First-principles data

With ωB97X-D3(BJ), we obtain for gaseous YCl2(NMe2) (name: dichloro(dimethylamido)yttrium) a distance from the yttrium centre to a ligand chlorine atom of 2.470 Å, a R_Y–N of 2.091 Å, a θ_Cl-Y-Cl of 128 ° and a θ(Cl–Y–N) of 116 °.
Calculations on the YCl3·(CH3)3CNH2 adduct preceding gas-phase protolysis to Y((CH3)3CNH)Cl2 and HCl (singlet) with ωB97X-D3(BJ) yield an interatomic distance R(Y-Cl) for the bond cleaved during the reaction of 2.46 Å, an Y-Cl MBO (bond broken on reaction) of 0.97, an interatomic distance R(H-N) for the bond cleaved during the reaction of 1.02 Å, a H-N MBO (bond broken on reaction) of 0.94, an Y–N distance (bond formed in the reaction) of 2.41 Å and an Y–N Mayer BO (bond made in the reaction) of 0.39.
Calculations on the pre-reactive complex for the silylation reaction YCl3 + SiHCl3 → Y(SiCl3)Cl2 + HCl in the gas phase (singlet) with ωB97X-D3(BJ) yield an interatomic distance R(Y-Cl) for the bond cleaved during the reaction of 2.46 Å, an Y-Cl MBO (bond broken on reaction) of 0.94, an interatomic distance R(H-Si) for the bond cleaved during the reaction of 1.46 Å, a H-Si MBO (bond broken on reaction) of 0.95, an Y–Si distance (bond formed in the reaction) of 3.53 Å and an Y–Si Mayer BO (bond made in the reaction) of 0.00.
Calculations on the saddle point for the gas-phase YCl3 + SiH2I2 → YCl2I + SiH2ClI ligand-exchange reaction (singlet path) with ωB97X-D3(BJ) yield a r(Y–Cl) for the bond being broken of 2.59 Å, a breaking-bond Y-Cl MBO of 0.55, a r(Si–I) for the bond being broken of 2.79 Å, a breaking-bond Si-I MBO of 0.61, a bond-forming Y···I distance of 2.88 Å and a Mayer bond order (MBO) of the Y–I bond being formed of 0.64.